S hopping along O-Si⁴⁺-S(for O) in amorphous SiO2, model A (around 79: Si-O-Si 137° and 138°) | HSE06 (CP2K, on relaxed structures, arrangements: 3) | formation energy with respect to the atom in crystalline silicon 0.68 eV
O/Zr(0001) at +1% strain | the mean of r2SCAN and BEEF-vdW | O adsorption energy at 1/4 ML coverage -6.08 eV | adsorption-induced work-function shift ΔΦ at θ = 1/4 ML -0.18 eV | ΔE$_{swap}$ of the top two layers with O adsorbed 0.00 eV atom⁻¹
B for Si in plane 2 (site 1, with 2 Ge and 2 Si as neighbours) at a contact of amorphous Ti0.50(Si,Ge)0.50 on Si0.5Ge0.5, sample 18 | HSE06 + spin-orbit coupling | energy change on segregation from the bulk -0.47 eV | electron Schottky barrier shift Δφ$_{Bn}$ 0.340 eV
Cs migration along the NH–Si⁴⁺–O path (NH replacing O) in amorphous SiO$_{2}$ (model A, around site 116, Si–O–Si angles of 154° and 141°) | HSE06 (VASP, on a learned potential's structure, cutoff ev: 600, fock grid: Normal, mesh: 2) | reaction energy of the hop 1.32 eV
Σ13(510) tungsten grain boundary in a 2-fold simulation cell, decorated with sulfur interstitially in void 3 and substitutionally at the compressed site | r2SCAN | segregation energy per defect -2.21 eV | γ$_{GB}$ 1.09 J/m2 | grain boundary excess volume 0.792 angstrom | RA product 1.692 fΩ m²
a (10-11) grain boundary in Ru | LDA (CP2K, unrelaxed, basis: double-ζ polarised, mesh ang: 28, reach ang: 12, transmission mesh ang: 130) | RA product 0.285 fΩ m²
Σ11(113) grain boundary in Cu with a vacancy at the most open host site and substitutional S at the tightest site (2-fold supercell) | LDA (CP2K, on a learned potential's structure, mesh ang: 28, transmission mesh ang: 130) | RA product 0.835 fΩ m²
silicon contacted by amorphous Ti$_{0.50}$Si$_{0.50}$ (sample 5) with B in place of Si at site 2 of plane 5 (4 neighboring Si atoms) | HSE06 (VASP, unrelaxed, k points: 2) | energy change on segregation from the bulk -0.72 eV | electron Schottky barrier shift Δφ$_{Bn}$ 1.003 eV
amorphous Ti$_{0.50}$(Si,Ge)0.50 contact on Si$_{0.5}$Ge$_{0.5}$ (sample 4) with C at interstitial site 3 of the film (neighbours: 1 Ti, 2 Ge) | r2SCAN (VASP, relaxed, k points: 4) | energy change on segregation from the bulk -1.21 eV | electron Schottky barrier shift Δφ$_{Bn}$ -0.013 eV | excess volume introduced by the dopant 1.57 Å^3
O/Rh(111) at -2.5% strain | the mean of r2SCAN and BEEF-vdW | O adsorption energy at 1/4 ML coverage -1.89 eV | incremental adsorption energy of O from 1/4 to 1/2 ML coverage -1.42 eV | differential O chemisorption energy (1/2 → 1 ML) -0.18 eV | adsorption-induced work-function shift ΔΦ at θ = 1/4 ML 0.71 eV | out-of-plane O vibration frequency at 1/4 monolayer 504 cm^-1 | ΔE$_{swap}$ of the top two layers with O adsorbed 0.00 eV atom⁻¹
a-Ti$_{0.50}$Si$_{0.50}$/Si contact sample 23 with interstitial Sb in the film (site 1, neighbors: 4 Ti, 5 Si) | HSE06 (our DFT code, unrelaxed, k points: 2, spin orbit: False) | energy change on segregation from the bulk 0.06 eV | electron Schottky barrier shift Δφ$_{Bn}$ -0.140 eV
Cu Σ5(310) STGB | r2SCAN (CP2K, on a learned potential's structure, transmission mesh ang: 130) | RA product 0.15 fΩ m²
silicon contacted by amorphous Ti$_{0.50}$Si$_{0.50}$ (sample 15) with As in place of Si at site 4 of plane 3 (4 neighboring Si atoms) | r2SCAN | excess volume introduced by the dopant 3.32 Å^3 | residual energy E$_{res}$ after removing the dopant 0.00060 eV | size of the volume change retained after the dopant is taken out 0.20 Å^3
Σ19(116) grain boundary in Mo (structure 2) | LDA (Quantum ESPRESSO, on a learned potential's structure, mesh ang: 45) | γ$_{GB}$ 2.161 J/m2
Σ = 9 (221) CSL boundary in copper containing an interstitial C atom at site 1 and O in place of the loosely packed host atom | r2SCAN | segregation energy per defect -0.89 eV | grain boundary excess volume 1.15 angstrom
a Σ5(310) grain boundary in Cu with C in hole 2 | PET-MAD (a learned potential) | segregation energy per defect -0.6 eV | grain boundary excess volume 0.432 angstrom
P hopping along Si⁰-Si²⁺-O at a Si(111)/SiO2 interface, model A (entry 60: Si-Si 2.39 Å, Si-O-Si 147°) at -3.1% strain | HSE06 (VASP, on a learned potential's structure, mesh: 2) | formation energy with respect to the atom in crystalline silicon 1.25 eV
H$_{3}$Si-SiH$_{3}$ bond activation by insertion of Si(OH)$_{2}$ | ωB97M-V (Psi4, basis: jun-cc-pV(Q+d)Z) | energy change of the reaction -90.26 kJ mol⁻¹
silicon contacted by amorphous Ti$_{0.50}$Si$_{0.50}$ (sample 23) with Ga in place of Si at site 1 of plane 2 (4 neighboring Si atoms) | HSE06 + spin-orbit coupling | energy change on segregation from the bulk -0.62 eV | electron Schottky barrier shift Δφ$_{Bn}$ 0.284 eV
Σ13(320) iridium grain boundary with chlorine replacing the host atom at the large-volume site | r2SCAN (VASP, on a learned potential's structure, cutoff ev: 450, mesh ang: 32) | segregation energy per defect -3.33 eV
oxygen chemisorbed on a one-atom-thick ruthenium overlayer on the (111) face of silver at -3 percent strain | HSE06 (our DFT code, free layers: 2, k points: 12, layers: 4) | O adsorption energy at 1/4 ML coverage -3.80 eV | adsorption-induced work-function shift ΔΦ at θ = 1/4 ML -0.27 eV
H$_{3}$Si-GeH$_{3}$ bond activation by insertion of Al(SH) | MP2 (PySCF, basis: jun-cc-pV(Q+d)Z) | energy change of the reaction -108.35 kJ mol⁻¹
oxygen adsorbed on a single atomic layer of rhodium on platinum (111) after a dose of 30 langmuir of O$_{2}$ at 400 kelvin | kinetic Monte Carlo on the mean of r2SCAN and BEEF-vdW | θ$_{O}$ 0.51 ML
H$_{3}$C-SiH$_{3}$ bond activation by insertion of GaBr | CCSD(T) at the basis limit | energy barrier of the insertion reaction 215.45 kJ mol⁻¹ | energy change of the reaction 0.19 kJ mol⁻¹